Computed values

Compound; Symmetry; Method; Theoretical band-gap energy [eV]
CsNaHgF6; P312; SOGGA; 0.00